Ga4TeSe3 (P2/m, #10) by r2SCAN+D3(BJ) -> volume 26.0 Å^3/atom
HfTiSi3Ge (Cm, #8), Mg substituting for Ti (Mg_Ti) (site 1 of 2), 1/4 substitution by DFT (r2SCAN) -> unit-cell parameter a 7.303 Å, b-axis lattice constant 7.281 Å, unit-cell edge length c 7.402 Å, mean dopant–neighbour distance over the 10 closest atoms 2.749 Å, volumetric strain based on volume per atom 1.707 %
NbWSe4 (P-6m2, #187), neutral vacant Se site (Va_Se) (next to 3 Nb), vs. pure elements, 24 atoms/cell by r2SCAN+rVV10 -> formation enthalpy 2.44 eV
PbSiAs2 (R3m, #160), 2D slab, 3-layer by DFT-PBE -> calculated energy band gap 0.00 eV
Al4P3Sb(11-20) slab (R3m, #160), thickness t = 6.0 Å by DFT (r2SCAN) (remark: doubtful: it includes the strain energy of another functional's geometry) -> surface formation energy 0.87 J m⁻²
MnBi2Se2Te2 (P1, #1), neutral Mn antisite on the Bi site (Mn_Bi) (site 2 of 2), supercell size: 28 atoms by rVV10 (remark: doubtful: the moment doesn't fit the electron count, so bands are partly filled on this k-mesh) -> total magnetic moment per cell 5.887 Bohr magnetons, highest spin magnetic moment among all atomic sites 4.215 Bohr magnetons
WVS4 (P-6m2), Cr substituting for W, 1 in 4 by vdW-DF-cx (remark: doubtful: it includes the strain energy of another functional's geometry) -> substitution energy 0.56 eV
Ga4AlP5(11-20) slab (R3m, #160), thickness t = 3.8 Å by DFT (LDA) -> avg. NN distance r_NN 2.267 Å, slab thickness d between the centres of the outermost atoms 2.356 Å, minimum atomic pair distance r_min 2.263 Å